Calculations on magnesium niobium molybdenum oxide (Mg2NbMoO6) (R3, rhombohedral) with r²SCAN+U yield a magnetization M of 0.0 μB per atom.

With r2SCAN, we obtain for TaFe2 (Fd-3m) a magnetization M of 1.4 μB per atom.

Calculations on Ac3ZnFe2O9 (P-3m1) with r²SCAN+U yield a magnetization M of 0.6 μB per atom.

Calculations on silver zinc manganese selenide (AgZnMn4Se8) (F-43m, cubic) with r2SCAN yield a magnetization M of 1.1 μB per atom.